Compound & Space group & Functional & Result \\
\hline
MgAg2Zn2 & P4/mbm & r²SCAN & Ag 4d electron count per atom (filled states) 9.9; occupied Ag 4d band center relative to the Fermi level -5.61 eV; Zn 3d electron count per atom (filled states) 10; occupied Zn 3d band center relative to the Fermi level -7.85 eV \\
Y$_3$Ni$_2$B$_2$N$_3$ & I4/mmm & r²SCAN & shortest B–N distance 1.46 Å; shortest Ni–B distance 2.11 Å; shortest Y–N distance 2.34 Å \\
CrF$_3$ (chromic fluoride) & Pnma & HSE & calculated bandgap 5.21 eV \\
Hf$_4$Mn$_2$In$_5$ & P2/m & r²SCAN & Bader partial charge averaged over Hf sites 1.16 e; Bader partial charge averaged over Mn sites -0.95 e; Bader partial charge averaged over In sites -0.55 e \\